Computed values

compound	space group	system	functional	result
NaSrCuF6	P312, no. 149	neutral native sodium interstitial, 27-atom cell	PBEsol	net spin moment of the cell 5 μB; largest spin moment on one atom 1.106 μB
HfZr6In	P-6m2, no. 187	neutral native indium interstitial, 24-atom cell	r²SCAN	density of states within about 0.4 eV of the Fermi level 0.969 states/eV per atom
(110)-oriented La2AuGe surface	Fm-3m, no. 225	5.3 Å film	r²SCAN	mean distance to the nearest neighbour 3.081 Å; distance between the film's outermost nuclei 2.758 Å; shortest distance between two atoms 3.051 Å
(100)-oriented Ni3Cu surface	Imm2, no. 44	6.1 Å film	HSE06	theoretical band gap 0.00 eV
BaPt3	R-3m, no. 166	-	HSE12s	density of states within about 0.2 eV of the Fermi level 0.437 states/eV per atom
TaNb2Si6	C222, no. 21	gallium substitutional on silicon (next to 2 Nb, 9 Si and 3 Ta), 1 in 24	PBEsol	density of states within about 0.4 eV of the Fermi level 0.317 states/eV per atom
MgTe	R-3m, no. 166	two-dimensional structure, 4 layers	HSE12	ionization potential 6.22 eV
Y2Sc3In2N7	R3m, no. 160	-	optB86b-vdW	theoretical widest gap near the Fermi level 0.691 eV; theoretical gap between filled and empty levels 0.691 eV
PbZnS2	P3m1, no. 156	-	DD-RSH-CAM	theoretical widest gap near the Fermi level 1.000 eV; theoretical gap between filled and empty levels 1.000 eV
beta-ZrSi	Cmcm, no. 63	indium substitutional on silicon, 1 in 12	r²SCAN+SOC	density of states within about 0.4 eV of the Fermi level 0.313 states/eV per atom
SrRuO3	I4/mcm, no. 140	aluminum substitutional on ruthenium, 12.5% Al	r²SCAN	lattice constant a 5.500 Å; lattice constant c 7.904 Å; mean distance from the doped site to its 6 nearest neighbours 1.926 Å; change in volume per atom -1.428 %
Nb2Mo4IrRh	Pm, no. 6	-	r²SCAN	volume 15.8 Å³/atom